Within r²SCAN, GeSi₂Sn₂ (space group Imm2, #44) is found to have a heat of formation of 0.14 eV per atom.

Al₂GaInN₄ (space group P2/m, #10) was studied in PBEsol, where its Debye temperature from elastic constants equals 738.6 K.

Within r2SCAN+D3(BJ), Na₄O₈SSe (space group F222, #22) (-2.4% uniaxial strain along [100]) is found to have an average volume per atom of 12.7 Å3/atom.

Within vdW-DF, KLaO₆Zr₂ (space group P4/mmm, #123) (remark: doubtful) is found to have a harmonic average of the effective mass of holes over crystal directions of 1.666 m_0.

AlN₃Sc₂ (space group I4/mmm, #139) (+2.4% biaxial strain in the (110) plane, other dimensions held) was studied in PET-OMat-S+D3(BJ) (machine-learned potential) (remark: without LO-TO splitting), where its highest-frequency Γ mode without LO–TO splitting equals 683 cm-1.

CPb₂Si (space group P6̄m2, #187) was studied in r2SCAN+rVV10, where its density of states N(E) averaged over approximately EF ± 0.2 eV equals 0.678 states/eV per atom and its ⟨vF⟩ equals 4.077 10⁵ m/s.

Within PBE+D3(BJ), In2Ga2SSe3 (space group R3m) (+1.6% biaxial strain in the (0001) plane) is found to have a theoretical direct band gap of 0.159 eV.

Ni3CuAl4 (space group P4/mmm) was studied in LDA (remark: doubtful: it includes the strain energy of another functional's geometry), where its heat of formation equals -0.58 eV per atom.